First-principles data

Crystal  Symmetry  Method  Result  observed
rucklidgeite (PbBi₂Te₄)  R3̄m, #166  vdW-DF-cx  density 7.99 g/cm3; formation energy ΔEcp relative to the most competing phases -4 meV per atom  density = 7.93 g/cm³ (trigonal, X-ray density)
LiLuSe₂  R3̄m, #166  r²SCAN  density 6.36 g/cm3; formation energy ΔEcp relative to the most competing phases -60 meV per atom; energy of cohesion 4.65 eV/atom  -
HoAgS2  P43212  r2SCANh  density 6.27 g/cm3; formation energy ΔEcp relative to the most competing phases -17 meV per atom  -
DyIr2Si2  P4/nmm  r²SCAN  density 12.13 g/cm3; formation energy ΔEcp relative to the most competing phases 28 meV per atom; N(EF) 0.43 per eV per atom  -